Simulation summary

An iron interstitial defect in cubic diamond (carbon) (neutral, 2 unpaired electrons, 1e20 defects/cm³) was studied in HSE06 (partly with r²SCAN force constants) + T-matrix and Boltzmann transport (remark: the same calculation in r2SCAN missed its lab check; leaves out scattering by the defect's spin or reorientation; from a small supercell, whose images affect the defect strongly), where its lattice thermal conductivity at 300 K (free paths limited by boundaries to 20 nm) equals 55.3 W/(m K), its lattice thermal conductivity at 300 K (free paths limited by boundaries to 100 nm) equals 121 W/(m K) and its lattice thermal conductivity at 300 K (free paths limited by boundaries to 1000 nm) equals 190 W/(m K).

Within HSE06 (partly with r²SCAN force constants) + T-matrix and Boltzmann transport, scandium incorporated on the magnesium sublattice in magnesium oxide (MgO) (No. 225) (charge +1, no free-carrier scattering, 1e20 defects/cm³) (remark: the same calculation in r2SCAN missed its lab check on dopants that give free carriers; the defect's scattering is probably a little low) is found to have a lattice thermal conductivity at 300 K (with only the defect's force-constant change) of 51.0 W/(m K).

Within r²SCAN + T-matrix and Boltzmann transport, rhodium incorporated on the silicon sublattice in 3C-silicon carbide (charge +1, no free-carrier scattering, 1e20 defects/cm³) (remark: this method missed its lab check on dopants that give free carriers; the defect's scattering is probably a little low; may not be converged in the phonon mesh) is found to have a lattice thermal conductivity at 300 K (free paths limited by boundaries to 20 nm) of 30.3 W/(m K), a lattice thermal conductivity at 300 K (free paths limited by boundaries to 100 nm) of 66.5 W/(m K) and a lattice thermal conductivity at 300 K (free paths limited by boundaries to 1000 nm) of 107 W/(m K).

Within r²SCAN + T-matrix and Boltzmann transport, a tungsten interstitial defect in wurtzite aluminum nitride (No. 186) (neutral, averaged over directions) (remark: this method missed its lab check) is found to have a lattice thermal conductivity at 300 K (1e17 defects/cm³) of 342 W/(m K), a lattice thermal conductivity at 300 K (1e18 defects/cm³) of 321 W/(m K), a lattice thermal conductivity at 300 K (1e19 defects/cm³) of 222 W/(m K) and a lattice thermal conductivity at 300 K (1e20 defects/cm³) of 80.9 W/(m K).

Within HSE06 (partly with r²SCAN force constants) + T-matrix and Boltzmann transport, a lithium interstitial defect in alpha-alumina (charge +1, no free-carrier scattering, averaged over directions) (remark: the same calculation in r2SCAN missed its lab check on dopants that give free carriers; the defect's scattering is probably a little low) is found to have a lattice thermal conductivity at 300 K (1e17 defects/cm³) of 37.3 W/(m K), a lattice thermal conductivity at 300 K (1e18 defects/cm³) of 37.3 W/(m K), a lattice thermal conductivity at 300 K (1e19 defects/cm³) of 37.0 W/(m K), a lattice thermal conductivity at 300 K (1e20 defects/cm³) of 34.5 W/(m K) and a lattice thermal conductivity at 300 K (1e21 defects/cm³) of 25.7 W/(m K).

Within r²SCAN + T-matrix and Boltzmann transport, erbium incorporated on the silicon sublattice in zinc-blende Ge0.5Si0.5 (ordered model, charge +1, Er relaxed off the site, no free-carrier scattering, 1e20 defects/cm³) (remark: this method missed its lab check on dopants that give free carriers; rough, as its electronic state depends on the k-points; the real, disordered material conducts heat much less well; sensitive to a small gap between the defect's levels) is found to have a lattice thermal conductivity at 300 K (free paths limited by boundaries to 20 nm) of 6.41 W/(m K), a lattice thermal conductivity at 300 K (free paths limited by boundaries to 100 nm) of 11.0 W/(m K) and a lattice thermal conductivity at 300 K (free paths limited by boundaries to 1000 nm) of 15.3 W/(m K).

Within PBEsol (partly with r²SCAN force constants) + T-matrix and Boltzmann transport, Nb on In's site in ZnInGaO4 (R3m) (ordered model, charge +2, no free-carrier scattering, 1e20 defects/cm³, averaged over directions) (remark: the same calculation in r2SCAN missed its lab check on dopants that give free carriers; the change in the bonds probably reaches beyond the atoms calculated; the real, disordered material conducts heat much less well) is found to have a lattice thermal conductivity at 300 K (with only the defect's mass change) of 23.0 W/(m K).

Nitrogen vacancies in c-boron nitride (charge +1, no free-carrier scattering, 1e20 defects/cm³) was studied in PBEsol (partly with r²SCAN force constants) + T-matrix and Boltzmann transport (remark: the same calculation in r2SCAN missed its lab check on dopants that give free carriers; the defect's scattering is probably a little low; from a small supercell, whose images affect the defect strongly; a lower structure may have been missed; this charge state may not be the stable one), where its lattice thermal conductivity at 300 K (free paths limited by boundaries to 20 nm) equals 55.4 W/(m K), its lattice thermal conductivity at 300 K (free paths limited by boundaries to 100 nm) equals 130 W/(m K) and its lattice thermal conductivity at 300 K (free paths limited by boundaries to 1000 nm) equals 246 W/(m K).